- reaction MoH2(cyclo[CCHCHCHCH])(Cp)* → MoH2(Cp)* + cyclo[CCHCHCHCH]* on Mo(321): rev-vdW-DF2 (remark: this method puts whole depositions too far uphill) ΔE$_{r}$ (each adsorbed species calculated separately) -0.49 eV
- decomposition of adsorbed CH$_{2}$CH to adsorbed CH$_{2}$ and adsorbed CH on Co/Si-terminated CoSi(100): r2SCAN+rVV10//rev-vdW-DF2 (remark: not checked against measurements; the slab's lower magnetic state isn't used) ΔE$_{r}$ (each adsorbed species calculated separately) 0.61 eV
- OBO* → BO* + O* on Ir(211): RPBE//rev-vdW-DF2 (remark: not checked against measurements) ΔE$_{r}$ (each adsorbed species calculated separately) 0.46 eV
- the reaction Mo(NH2)I4* → Mo(NH)I4* + H* on Mo/N-terminated β-Mo2N(001): RPBE//rev-vdW-DF2 (remark: this method puts whole depositions too far uphill; a pose with a barely broken bond is lower; close to its periodic image, so may depend on the cell's size) ΔE$_{r}$ (each adsorbed species calculated separately) 0.23 eV
- AlH(N(CH$_{3}$)$_{3}$)* → AlH* + N(CH$_{3}$)$_{3}$* on Al/Co-terminated CoAl(110): r2SCAN+rVV10//rev-vdW-DF2 (remark: this method puts whole depositions too far uphill; the slab's lower magnetic state isn't used) ΔE$_{r}$ (each adsorbed species calculated separately) 0.81 eV
- reaction star-C4* → CCC* + C* on Al-terminated γ-TiAl(110), star-C4: three bare carbon atoms around a fourth: r2SCAN+rVV10//rev-vdW-DF2 (remark: not checked against measurements; the slab's lower magnetic state isn't used) ΔE$_{r}$ (each adsorbed species calculated separately) -0.48 eV
- the reaction Ru(acac)2* → Ru(CH3C(O)CC(CH3)O)(acac)* + H* on Al-terminated RuAl(100), acac: acetylacetonate: r2SCAN+rVV10//rev-vdW-DF2 (remark: this method puts whole depositions too far uphill) ΔE$_{r}$ (each adsorbed species calculated separately) 0.13 eV
- reaction CCHC* → CHC* + C* on Ru(0001) precovered with 3.9 CO per nm², 1.02 nm² surface supercell: optB88-vdW//rev-vdW-DF2 (remark: not checked against measurements) ΔE$_{r}$ (each adsorbed species calculated separately) -0.12 eV
- reaction Mo(CO)6* → Mo(CO)5* + CO* on Si-terminated tetragonal MoSi2(112) precovered with 2.4 Cl per nm², 1.65 nm² surface supercell: RPBE//rev-vdW-DF2 (remark: this method puts whole depositions too far uphill) ΔE$_{r}$ (each adsorbed species calculated separately) 0.10 eV
- amorphous SiOCN with 11 at.% H (Si$_{40}$O$_{40}$N$_{18}$C$_{10}$H$_{14}$ model), reaction Si-C + H2O → Si-OH + H-C of one molecule with one Si-C bond, attack on one representative Si center with 2 O, 1 N and 1 C neighbors, breaking its 1.86 Å bond to C with 2 H and 2 Si neighbors at 109°, 110° and 112° to that bond: PBE0-D3(BJ) on r2SCAN+rVV10 geometries (remark: the same calculation in r2SCAN+rVV10 missed its lab check on reaction energies; the glass is a bond-switching model) ΔE$_{rxn}$ (vs. free molecule + empty glass, negative = favourable) -0.16 eV
- the reaction Ta(CH3)(NH2)Cl2* → Ta(CH3)(NH)Cl2* + H* on N-terminated ε-TaN(10-11): r2SCAN+rVV10//rev-vdW-DF2 (remark: this method puts whole depositions too far uphill) ΔE$_{r}$ (each adsorbed species calculated separately) -1.32 eV
- the reaction HCN* → CH* + N* on Al-terminated θ-CuAl2(001): rev-vdW-DF2 (remark: not checked against measurements; the surface itself rearranges) ΔE$_{r}$ (each adsorbed species calculated separately) -1.43 eV
- Cu$_{2}$O(100) with 5.6 bridging OH/nm² (model of native copper oxide), reaction O-H* + butanal → O-(butanal·H)*, 1.43 nm² surface unit cell: r2SCAN+rVV10 (remark: not checked against measurements) annealed-surface reaction energy, separated reactants to adsorbed products -1.03 eV
- Si(CH$_{3}$)(OH)* → CH$_{3}$* + SiOH* on W(110): optB88-vdW//rev-vdW-DF2 (remark: not checked against measurements) ΔE$_{r}$ (each adsorbed species calculated separately) -0.44 eV
- surface step SiClF$_{2}$(ads) → SiClF(ads) + F(ads) on CsCl-structured RuSi(110) with mixed Ru/Si termination: rev-vdW-DF2 (remark: not checked against measurements) ΔE$_{r}$ (each adsorbed species calculated separately) 0.79 eV
- SiHCH$_{3}$* → CH$_{3}$* + SiH* on Co(0001): rev-vdW-DF2 (remark: not checked against measurements) ΔE$_{r}$ (each adsorbed species calculated separately) 0.47 eV